First-principles data

α-Al2O3 (R-3c, rhombohedral), C_O–C_O center, charge -1, spin 1/2, about C1 symmetry, nucleus: Al with 3 O at 1.79 to 1.84 Å and 2 C at 1.93 to 1.95 Å, 1.95 Å from the atom with the most spin by HSE06 (remark: the isotropic part lacks core polarization) -> ²⁷Al isotropic hyperfine coupling constant 0.98 MHz, b(²⁷Al) = (A_∥ − A_iso)/2 15.4 MHz
wurtzite AlN, point defect Pd_Al, charge -1, spin 1, about Cs symmetry, nucleus: Al with 4 N at 1.84 to 1.90 Å, 3.17 Å from the atom with the most spin, mean of 2 alike by r2SCAN on HSE06 geometries (remark: the isotropic part lacks core polarization) -> ²⁷Al isotropic hyperfine coupling constant -5.60 MHz, b(²⁷Al) = (A_∥ − A_iso)/2 0.35 MHz